Calculations on the gas-phase protolysis SiF(CH3)3 + HF → SiF2(CH3)2 + CH4 with CCSD(T)//ωB97X-D3(BJ) yield an enthalpy change of the reaction at 298 K of -157.5 kJ mol⁻¹.
With r²SCAN+rVV10, we obtain for the reaction O-H* + (O)2Zr(NEtMe)2* → (O)3Zr(NEtMe)* + HNEtMe (later ligand exchange; following O-H* + Zr(NEtMe)4 → O-Zr(NEtMe)3* + HNEtMe and then O-H* + O-Zr(NEtMe)3* → (O)2Zr(NEtMe)2* + HNEtMe; the grafted Zr is bonded to two O and one OH of the surface) on hydroxylated Al$_2$O$_3$(0001) of the α phase, with 15.3 bridging OH groups per nm² (1.37 nm² cell) (remark: charges from the smooth valence density) a Bader charge Q$_B$ (reacting O, TS) of -1.50 e, a Bader charge Q$_B$ (reacting H, TS) of 0.58 e, a Bader charge Q$_B$ (reacting Zr, TS) of 2.53 e and a Bader charge Q$_B$ (reacting N, TS) of -1.30 e.